DFT results

Q: What does DFT (PBEsol) give for a neutral oxygen monovacancy (V_O) (site 4 of 4) in GeHf3O8 (space group C2) (24-atom cell, μi = μi(pure element))?
A: The defect formation energy is 4.16 eV.